DFT results

Within PBEsol (partly with r2SCAN force constants) + T-matrix and Boltzmann transport, the P_{N} defect in beta-Si3N4 (6h N site, charge +1, 1 unpaired electron, no free-carrier scattering, 1e20 defects/cm³, averaged over directions) (remark: the same calculation in r2SCAN missed its lab check on dopants that give free carriers; the defect's scattering is probably a little low; leaves out scattering by the defect's spin or reorientation; this method makes the pure crystal's conductivity far too high; rough, as an atom is too loosely held to be harmonic) is found to have an added thermal resistivity at 300 K of 9.7 m K/kW.